[r2SCAN meta-GGA] orthorhombic K4Nb6O17 (space group Pna2_1) (remark: the highest polar mode's): transverse optical phonon frequency at the Γ point = 918 1/cm